Task: estimate the rev-vdW-DF2 result for the reaction Co(CH2CHCH2)(CO)3(g) + 3 O3(g) → Co(s) + 6 CO2(g) + 5/2 H2(g) (remark: this method missed its lab check, putting depositions too far uphill).
Answer: reaction energy without zero-point or thermal corrections -22.91 eV, free energy change of the reaction at 200 °C, 1 bar of each gas -25.62 eV, free energy change of the reaction at 300 °C, 1 bar of each gas -26.12 eV and free energy change of the reaction at 400 °C, 1 bar of each gas -26.63 eV

Q: What does LAK ΔSCF on r2SCAN geometries give for an In atom (with a share of the trapped electrons; neighbours O at 2.12, 2.14, 2.21, 2.21 and 2.38 Å; nearest metal In at 2.81 Å; 4.39 Å from the defect) at interstitial H (charge -1; as a hydroxyl; nearest metals In at 2.4 Å, In at 2.5 Å, In at 2.6 Å, Zn at 2.6 Å and In at 2.9 Å) in amorphous ternary oxide containing indium and zinc in a mole ratio of 2 to 1 (remark: not checked against measurements; a learned potential made the glass; the structure isn't a minimum in HSE06; it may ionize in a larger cell; metals trap two of the electrons, and in HSE06 such forms are almost never as stable as charge +1; includes a lasting rearrangement of the glass; without the cell's charged background, about 0.2 eV higher per unit of positive charge)?
A: The In 3d core-level shift (CLS) from the mean In binding energy in the pristine film is -0.67 eV.

Q: What does ωB97X-D3(BJ) give for the formation of Co(PF₃)₄ and CH₄ from CoH(PF₃)₄ and CH₃ via gas-phase abstraction?
A: The net atomic charge of Co in the first product by Hirshfeld partitioning is -0.24 e, the r(C–H) for the bond formed in the second product is 1.10 Å, the C-H Mayer BO (bond formed, product 2) is 1.00 and the charge on the carbon centre in the second product by Hirshfeld partitioning is -0.17 e.

Task: estimate the HSE06 result for H_i near the a-Y₂O₃/a-SiO₂ interface (3.8 Å into the amorphous Y2O3 from interface 1, bonded to 1 O at charge +2, bonded to 3 Y at charge -1) (remark: one site in one model; its depth differs with its charge; this method missed its lab check; includes rebonding).
Answer: ΔQ between the relaxed geometries of charge states +1 and -1 8.2 amu^½ Å

Q: What does r2SCAN give for an O atom (bonded to 1 Ga and 2 Zn; 2.80 Å from the defect) at interstitial H (charge -1; as a hydroxyl; nearest metals Zn at 2.3 Å, Zn at 2.4 Å, Zn at 2.6 Å, Zn at 2.7 Å and Ga at 3.0 Å) in amorphous Ga-Zn oxide (Ga:Zn = 1:2) (remark: not checked against measurements; a learned potential made the glass; metals trap two of the electrons, and in HSE06 such forms are almost never as stable as charge +1; includes a lasting rearrangement of the glass; without the cell's charged background, about 0.2 eV higher per unit of positive charge; with the core hole its sign may differ)?
A: The initial-state contribution to the O 1s binding energy shift from the average over O atoms in the defect-free film is -0.16 eV and the O 1s binding energy shift without final-state effects, relative to the same atom in the absence of the defect is 0.25 eV.

Q: What does RPBE//rev-vdW-DF2 give for the decomposition of adsorbed Al(acac) to adsorbed Al and adsorbed acac on the (111) surface of platinum (acac: acetylacetonate)?
A: The energy barrier for the surface reaction from the adsorbed initial state is 3.16 eV.

Q: What does LAK on r2SCAN geometries give for an O atom (bonded to 1 In and 2 Ga; 3.51 Å from the defect) at interstitial H (charge +1; as a hydroxyl; nearest metals Ga at 2.3 Å, Ga at 2.5 Å, Ga at 2.5 Å, Ga at 2.9 Å and Zn at 3.0 Å) in a-InGaZnO (In:Ga:Zn = 2:3:1) (remark: such values missed their lab check; a learned potential made the glass; includes a lasting rearrangement of the glass)?
A: The ¹⁷O quadrupole coupling C_Q (eQV_zz/h) is 4.77 MHz.

Q: What does PBEsol ΔSCF on r2SCAN geometries give for Be on Si's site next to P on Si's site in 4H-SiC (P63mc) (4H polytype, charge -1, on the Si site with 4 C at 1.88 to 1.89 Å and the Si site with 4 C at 1.89 to 1.90 Å, atom: P with 4 C at 1.76 to 1.84 Å, part of the defect) (remark: such values missed their lab check, which had only other elements)?
A: The P 2p BE shift referenced to the phosphorus-on-silicon defect with charge +1 is -0.96 eV.

Task: estimate the PBEsol result for the band of the O-H stretch of weakly hydrogen-bonded OH bonded to Si (the lower in wavenumber of 2 such; one mode per cell) at the reacting site before the step Zr-O-H* + HfCl4 → Zr-O-HfCl3* + HCl (earlier: ZrCl4 binds at O-H and loses Cl as HCl, then H2O replaces the grafted group's Cl with OH, releasing HCl (three times)) on (101)-oriented alpha-cristobalite SiO₂ with 4.9 Q3 Si-OH surface sites per nm² (1.6 nm² cell) (remark: not checked against measurements; rough, from few k-points).
Answer: integrated IR absorption intensity per cell, summed over both in-plane polarisations 530 km/mol

Q: What does RPBE//r2SCAN+rVV10 give for the reaction F* + H* → HF(g) (recombinative desorption) at the two atoms of one dimer (Ge-F and Sn-H) on otherwise Cl-terminated Ge(001)-(2×1) (2.56 nm² cell) (remark: r2SCAN+rVV10 missed its lab check on barriers)?
A: The activation energy barrier (E_a) is 1.51 eV and the reverse barrier height with respect to the products in their adsorbed state is 1.25 eV.

Task: estimate the LC-ωPBE-D3(BJ)/SMD//B3LYP-D4 result for the aqueous reaction H2O + H16GeOSi9 (SMILES [OH][Ge]12[SiH2][SiH]3[SiH2][SiH]([SiH2][SiH]([SiH2]3)[SiH2]1)[SiH2]2) → H18GeO2Si9 (SMILES [OH][Ge]1([OH])[SiH2][SiH]2[SiH2][SiH]([SiH3])[SiH2][SiH]([SiH2]2)[SiH2]1) (undissociated molecules at 1 mol/L in pure water, no explicit solvent) (remark: checked against only a few measurements).
Answer: ΔG_rxn at 25 °C 24.2 kJ mol⁻¹

Q: What does PBEsol ΔSCF on r2SCAN geometries give for the Fᵢ–Lu(Hf) complex in monoclinic HfO₂ (charge -2, atom: F with 2 Hf at 2.18 to 2.26 Å, 7 O at 2.31 to 2.79 Å and 1 Lu at 2.44 Å, part of the defect) (remark: such values missed their lab check, which had only other elements)?
A: The F 1s BE shift referenced to the fluorine-on-oxygen defect with charge +1 is -2.23 eV.

Task: estimate the r2SCAN result for a Zn atom (bonded to 4 O; 3.13 Å from the defect) at an O vacancy holding one H (charge +1; as H on metal; the missing O was bonded to 1 In and 2 Zn; nearest metals Zn at 1.9 Å, Zn at 2.0 Å, In at 2.3 Å, Zn at 2.8 Å and Zn at 3.1 Å) in amorphous In-Ga-Zn oxide (In:Ga:Zn = 5:1:6) (remark: such values missed their lab check; a learned potential made the glass; includes a lasting rearrangement of the glass).
Answer: ⁶⁷Zn NQCC (C_Q) 28.3 MHz and asymmetry parameter η of the electric field gradient tensor 0.19

Task: estimate the HSE06 on r2SCAN geometries result for an O atom (bonded to 2 In, 1 Ga and 1 Zn; to 1 In, 1 Ga and 1 Zn without the defect; 3.96 Å from the defect) at interstitial H (charge +1; as a hydroxyl; nearest metals Ga at 2.3 Å, Ga at 2.6 Å, In at 2.7 Å, Zn at 3.2 Å and In at 3.2 Å) in a-InGaZnO (In:Ga:Zn = 4:1:1) (remark: such values missed their lab check; a learned potential made the glass).
Answer: ¹⁷O quadrupole coupling C_Q (eQV_zz/h) 3.81 MHz

Task: estimate the rev-vdW-DF2 result for the reaction Rh(acac)(cod)* → Rh(CH3C(O)CHC(CH2)O)(cod)* + H* on Rh(211) (acac: acetylacetonate, cod: 1,5-cyclooctadiene).
Answer: Bader charge on the adsorbate in the transition state (net) -0.50 e and zero-point energy correction to the forward activation energy -0.14 eV

Task: estimate the DLPNO-CCSD(T)/CBS//B3LYP-D4 plus ωB97M-V/SMD solvation result for acidic In–As hydrolysis (cluster: In(OH)₂(H₂O)-AsH₂, model for: InAs, etchant: aq. H₃O⁺) (no further explicit waters, etchant at 1 mol/L, hydrolysis) (remark: this method missed its lab check; the metal has fewer neighbors than in many solids, so may react far more easily than its film; the metal may hold too few waters; with so few waters the barrier may be far off; ωB97M-V's barriers on metals are below measured ones).
Answer: ΔG‡ at 25 °C (maximum rise in G from the reactants or any prior minimum) 130.1 kJ mol⁻¹ and common logarithm of the transition-state theory (TST) rate per bond per second in 1 molar etchant at 25 °C -10.0